{"formula": "MgLaCuZn", "sg": "F-43m, No. 216", "case": "(110) surface plane, 9.7 Å slab", "xc": "MS-PBEl", "work function φ [eV]": 2.82}
{"formula": "KRuPb2O6", "sg": "P2_1/c, No. 14", "xc": "r²SCAN", "remark": "doubtful", "N(E) within ~0.4 eV of EF [states/eV per atom]": 0.240, "spin polarisation near the Fermi level [%]": 6.51, "max. atomic spin moment ms [Bohr magnetons]": 1.280}
{"formula": "SnPS3", "sg": "P21/c", "case": "Se substituting for P, 1 in 8", "xc": "HSE06", "remark": "doubtful: the cells may differ in a second way, such as a distortion that only some of them made, so their differences needn't come from the stated change", "computed largest eigenvalue gap in the neighborhood of the Fermi level [eV]": 1.309, "computed E_LUMO − E_HOMO [eV]": 1.113}
{"formula": "Mg5Pd6Sn", "sg": "P2/m, No. 10", "case": "lithium-on-palladium substitution (Li_Pd) (next to 7 Mg, 6 Pd and 1 Sn), 1 of 12 replaced", "xc": "r2SCAN+D3(BJ)+SOC", "remark": "doubtful: it includes the strain energy of another functional's geometry", "substitution energy [eV]": 0.88}
{"formula": "awaruite (Ni3Fe)", "case": "zirconium-on-iron substitution (Zr_Fe), 1 of 8 replaced", "xc": "r²SCAN", "N(E) within ~0.4 eV of EF [states/eV per atom]": 0.573, "spin polarisation near the Fermi level [%]": -54.32, "total magnetization of the cell [Bohr magnetons]": 37.74, "max. atomic spin moment ms [Bohr magnetons]": 3.298}
{"formula": "Sr2PdAg", "sg": "P4/mmm", "xc": "HSE06", "N(E) within ~0.2 eV of EF [states/eV per atom]": 0.409, "mean carrier speed at the Fermi energy [10⁵ m/s]": 6.746}
{"formula": "MgPtGa3", "sg": "I4mm, No. 107", "case": "lithium-on-magnesium substitution (Li_Mg), 20% Li substitution", "xc": "r²SCAN", "N(E) within ~0.4 eV of EF [states/eV per atom]": 0.352}
{"formula": "Bi2Se3O10", "sg": "C2/c", "case": "As substituting for Bi, 1 in 4", "xc": "HSE12", "computed largest eigenvalue gap in the neighborhood of the Fermi level [eV]": 5.633, "computed E_LUMO − E_HOMO [eV]": 5.633}